Crystal  Space group  Case  Theory  Remark  Result
TeSe  P3121  -  r²SCAN with spin-orbit coupling  -  VBM spin splitting (r2SCAN) 202 meV; CB-edge spin splitting Δ_c from r2SCAN 8 meV; valence-band-edge valley splitting calculated with r²SCAN 202 meV
Hf4N3  C2/m  -  r²SCAN  -  calculated density 13.60 g cm⁻³; signed distance to the hull of all other phases (positive above) 41 meV per atom; crystal binding energy relative to isolated atoms 7.41 eV per atom; density of states at the Fermi energy 0.34 per eV per atom
Li2NiSi  P63/mmc  (0001) surface, no spin  r²SCAN  -  E_vac − E_F 2.68 eV
C3Y3Zn  P4/mmm  (110) facet  r²SCAN+D4  -  surface formation energy 1.17 J m⁻²
Au4CaSn12  Im-3  -  r²SCAN  -  formation enthalpy -0.15 eV per atom
Th4Pd15Zn  P4/mmm  -  r²SCAN  -  formation enthalpy -0.85 eV per atom
Bi2CaLa2  P4/mbm  -  r²SCAN  -  net spin moment 0.00 μ_B/atom
Ca3Se4Sn  P4/mmm  -  G0W0 from r²SCAN  -  calculated G0W0 band gap 0.92 eV
GeHg2Te4  I-4  -  r²SCAN+rVV10  -  atomic volume 32.6 Å^3/atom
I4NaY  P2/c  -  r²SCAN  -  calculated density 4.08 g cm⁻³; signed distance to the hull of all other phases (positive above) 6 meV per atom; crystal binding energy relative to isolated atoms 3.29 eV per atom
CaInPd  Pnma  Va_Ca⁰, Ca-rich  r²SCAN  -  defect formation energy 2.71 eV
Sn4Ti7  C2/m  (110) facet  r²SCAN  on (110), with the saddle 0.79 eV below the gas  DFT-r2SCAN reaction barrier for H2O dissociation starting from the free molecule and clean surface 0.00 eV